DFT results

silicon (Fd3̄m), magnesium interstitial at the 90° Shockley partial, Burgers vector 1/6⟨112⟩, line along ⟨110⟩, glide plane (111), core structure: glide set, with the single-period reconstruction, one defect per 15.4 Å of line | r²SCAN | shortest bond length of Mg at the dislocation core in the +1 charge state: 2.67 Å | Löwdin charge on Mg at the dislocation core in charge state +1: 1.44 e | Hirshfeld-projected atomic moment of magnesium at the dislocation core for defect charge +1: 0.12 μ_B | lowest-energy site to core center distance (q = +1): 3.2 Å | Voronoi excess volume, before segregation, of its most favourable core site at charge +1: 0.9 %